Simulation summary

Crystal; Case; Functional; Remark; Initial-state O 1s binding-energy shift (relative to its element's mean in the defect-free film) [eV]; Initial-state O 1s binding-energy shift (relative to the same atom without the defect) [eV]
a-InGaZnO4 model prepared by cooling at 270 K/ps; "O atom (bonded to 1 In, 1 Ga and 2 Zn; to 2 In, 1 Ga and 1 Zn without the defect; 3.74 Å from the defect) at interstitial H (charge -1; as a hydroxyl; nearest metals Ga at 2.5 Å, Zn at 2.6 Å, Zn at 2.7 Å, In at 2.7 Å and Zn at 2.8 Å)"; r²SCAN; "not checked against measurements; a learned potential made the glass; it may ionize in a larger cell; metals trap two of the electrons, and in HSE06 such forms are almost never as stable as charge +1; includes a lasting rearrangement of the glass; without the cell's charged background, about 0.2 eV higher per unit of positive charge; with the core hole its sign may differ"; 0.08; 0.34
amorphous In-Ga mixed oxide with a molar In-to-Ga ratio of 1:1; "O atom (bonded to 2 In and 1 Ga; 2.99 Å from the defect) at interstitial H (charge +1; as a hydroxyl; nearest metals Ga at 2.5 Å, Ga at 2.6 Å, In at 2.7 Å, In at 3.0 Å and In at 3.0 Å)"; r²SCAN; "not checked against measurements; a learned potential made the glass; without the cell's charged background, about 0.2 eV higher per unit of positive charge; with the core hole its sign may differ"; 0.00; 0.26